DFT results

With LDA, we obtain for Ga2SbP (space group Pmc21) (remark: doubtful: it includes the strain energy of another functional's geometry) an energy relative to the composition-weighted average of GaP and GaSb in their P63mc forms of 39.47 meV atom⁻¹. With r²SCAN, we obtain for a (110)-oriented surface of MnCoO<sub>4</sub> (space group Imma) (t<sub>film</sub> = 8.0 Å) (remark: doubtful) an electron affinity χ of 6.09 eV. Calculations on Zr<sub>2</sub>S<sub>3</sub> (space group C2/m) with r²SCAN yield a calculated energy gap of 0.00 eV. Calculations on NaTaO3 (space group Cmcm) with mBJ yield a calculated maximum gap around the Fermi energy of 3.896 eV and a calculated highest occupied to lowest unoccupied eigenvalue gap of 3.896 eV. In the lab, NaTaO3 (perovskite, Pnma) shows a band gap of 4.0 eV (powder, solid-state synthesis at 850 °C).